Computed values

Formula  Space group  Theory  Lowest zone-center optical phonon frequency (negative if imaginary) [cm-1]
In$_{2}$YAlN$_{4}$ (indium yttrium aluminum nitride)  Cm, no. 8  PET-OMat-S (machine-learned potential)  88.74
In3O4I  P4/mmm  MACE-MPA-0 (machine-learned potential)  -84.89